amorphous InGaZnO₄ generated with a cooling rate of 3 K/ps, O atom (bonded to 2 In and 2 Zn; 2.86 Å from the defect) at an O vacancy holding one H (charge -1; as H on metal; the missing O was bonded to 2 In, 1 Ga and 1 Zn; nearest metals In at 1.3 Å, In at 2.1 Å, Ga at 2.3 Å, Zn at 2.7 Å and Ga at 3.4 Å) / r²SCAN (remark: not checked against measurements; a learned potential made the glass; metals trap two of the electrons, and in HSE06 such forms are almost never as stable as charge +1; without the cell's charged background, about 0.2 eV higher per unit of positive charge; with the core hole its sign may differ) / initial-state O 1s core-level binding energy shift relative to the O average in the defect-free film: -0.47 eV / O 1s BE shift (initial state only, same atom, defective minus pristine): 0.01 eV
a-In–Ga–Zn–O with cation ratio In:Ga:Zn = 3:2:1, O atom (bonded to 3 In and 1 Zn; 2.73 Å from the defect) at interstitial H (charge -1; as H on metal; nearest metals Zn at 1.8 Å, In at 1.9 Å, Ga at 2.9 Å, Zn at 3.1 Å and In at 3.1 Å) / r²SCAN (remark: not checked against measurements; a learned potential made the glass; usually not the lowest form at this charge; without the cell's charged background, about 0.2 eV higher per unit of positive charge; with the core hole its sign may differ) / initial-state O 1s core-level binding energy shift relative to the O average in the defect-free film: -0.36 eV / O 1s BE shift (initial state only, same atom, defective minus pristine): -0.27 eV
amorphous In-Ga-Zn oxide (In:Ga:Zn = 2:1:2), O atom (bonded to 2 In, 1 Ga and 1 Zn; 2.36 Å from the defect) at interstitial H (charge -1; as a hydroxyl; nearest metals Zn at 2.5 Å, In at 2.6 Å, Ga at 2.6 Å, Zn at 2.6 Å and Zn at 2.7 Å) / r²SCAN (remark: not checked against measurements; a learned potential made the glass; it may ionize in a larger cell; metals trap two of the electrons, and in HSE06 such forms are almost never as stable as charge +1; without the cell's charged background, about 0.2 eV higher per unit of positive charge; with the core hole its sign may differ) / initial-state O 1s core-level binding energy shift relative to the O average in the defect-free film: 0.20 eV / O 1s BE shift (initial state only, same atom, defective minus pristine): -0.39 eV
amorphous Ga-Zn oxide (Ga:Zn = 1:1), O atom (bonded to 1 Ga and 2 Zn; 3.38 Å from the defect) at an O vacancy holding one H (charge -1; as H on metal; the missing O was bonded to 2 Ga and 1 Zn; nearest metals Ga at 1.9 Å, Zn at 1.9 Å, Ga at 2.4 Å, Zn at 3.2 Å and Ga at 3.3 Å) / r²SCAN (remark: not checked against measurements; a learned potential made the glass; metals trap two of the electrons, and in HSE06 such forms are almost never as stable as charge +1; without the cell's charged background, about 0.2 eV higher per unit of positive charge; with the core hole its sign may differ) / initial-state O 1s core-level binding energy shift relative to the O average in the defect-free film: -0.22 eV / O 1s BE shift (initial state only, same atom, defective minus pristine): 0.05 eV